1. ordered Hf$_{0.5}$Ti$_{0.5}$O$_{2}$ (No. 109): LAK (remark: doubtful: it includes the strain energy of another functional's geometry) ΔH$_{mix}$ relative to TiO$_{2}$ (P42/mnm) and HfO$_{2}$ (P42/mnm) 19.37 meV atom⁻¹